Formula & Space group & Theory & Surface energy per unit area [J/m^2] \\
\hline
Ti$_{3}$ZrN$_{4}$(01$\bar{1}$8) surface & No. 166 & r²SCAN & 1.4 \\
PdNb$_{3}$(1 1 2) surface & No. 65 & GGA-PBEsol & 2.3 \\